Calculated properties

With DD-PBE0 on HSE06 geometries, we obtain for Cu<sub>Si</sub> in diamond cubic Si (charge -2, spin 1/2, about Cs symmetry, nucleus: Cu with 4 Si at 2.27 to 2.31 Å, part of the defect, 2.31 Å from the atom with the most spin) (remark: transition-metal guests' couplings missed their lab check; much of the isotropic part may be the PAW potential's error; the orbital term is left out, and may be large) a copper-63 isotropic hyperfine parameter of -27.9 MHz.
With DFT-HSE06, we obtain for Cu on Si's site in Si2N2O in Cmc21 (charge 0, spin 3/2, about C1 symmetry, nucleus: Cu with 1 O at 1.81 Å and 3 N at 1.87 to 1.89 Å, part of the defect and with the most spin) (remark: transition-metal guests' couplings missed their lab check; much of the isotropic part may be the PAW potential's error; the orbital term is left out, and may be large) a copper-63 isotropic hyperfine parameter of -151 MHz.
Calculations on Cu<sub>Zn</sub> in zincite (ZnO) (charge +1, spin 1, about C1 symmetry, nucleus: Cu with 4 O at 1.88 to 1.91 Å, part of the defect and with the most spin) with r²SCAN on HSE06 geometries (remark: transition-metal guests' couplings missed their lab check; much of the isotropic part may be the PAW potential's error; the orbital term is left out, and may be large) yield a copper-63 isotropic hyperfine parameter of -192 MHz.
With DD-PBE0 on HSE06 geometries, we obtain for Cu<sub>Ti</sub> in rutile (TiO<sub>2</sub>) (charge +2, spin 5/2, about C1 symmetry, nucleus: Cu with 6 O at 1.95 to 1.97 Å, part of the defect and with the most spin) (remark: transition-metal guests' couplings missed their lab check; a lower, rearranged state exists; much of the isotropic part may be the PAW potential's error; the orbital term is left out, and may be large) a copper-63 isotropic hyperfine parameter of -125 MHz.